Compound & Space group & Method & ΔEf [eV/atom] & observed \\
\hline
Na2SbAsTe4 & P2/m & r2SCAN+rVV10 & -0.46 & - \\
BaAgAuTe2 & No. 67 & r2SCAN+rVV10 & -0.81 & - \\
Sr2Ag7Al12 & No. 174 & r²SCAN & -0.13 & - \\
Gd(SO4)(OH) & No. 14 & r²SCAN & -2.25 & - \\
Y3Pd2Cu4 & No. 12 & r²SCAN & -0.46 & - \\
Na2MnSnS4 & No. 5 & r2SCAN+rVV10 & -1.02 & - \\
CuIn5Se8 & No. 216 & r2SCAN+rVV10 & -0.64 & - \\
CaAg2BiSb & No. 129 & r2SCAN+rVV10 & -0.36 & - \\
VMoRh6 & P4/mmm & r²SCAN & -0.31 & - \\
witherite (BaCO3) & Pnma & r²SCAN & -2.45 & formation enthalpy -1218.8 kJ/mol (298 K) \\
Sc2NiSi & P21/m & r²SCAN & -0.70 & - \\
K2BiSi3O9 & No. 146 & r²SCAN & -2.49 & - \\
BaSrCrSnO6 & No. 216 & r2SCAN+U & -2.54 & - \\
Sc8NiCu2 & No. 12 & r²SCAN & -0.19 & - \\
MnSbSe2 & No. 11 & r2SCAN+rVV10 & -0.50 & - \\
MgHgTe2 & No. 156 & r2SCAN+rVV10 & -0.58 & - \\
Na4CuPt3O8 & No. 12 & r²SCAN & -1.14 & - \\
La6P5 & No. 12 & r2SCAN+rVV10 & -1.66 & - \\
Zn(NO3)2 & No. 146 & r2SCAN+rVV10 & -0.57 & Zn(NO3)2 (Pa-3): formation enthalpy -483.7 kJ/mol (298 K) \\
Mg5SnO4(BO3)2 & C2/m & r²SCAN & -2.76 & - \\
Sc4Co2Ag & No. 166 & r²SCAN & -0.12 & - \\
CdPu4O12 & No. 12 & r2SCAN+U & -2.54 & - \\
Na3CuF7 & No. 8 & r²SCAN & -2.23 & - \\
FeSeS & No. 14 & r²SCAN & -0.39 & - \\